DFT results

At the PW6B95-D3(BJ)//ωB97X-D3(BJ) level, the gas-phase silylation reaction B(CH₃)₃ + Si₂H₆ → CH₃B(CH₃)SiH₃ + SiH₃CH₃ (remark: not checked against measurements) shows a reaction enthalpy at 298 K of 31.4 kJ/mol.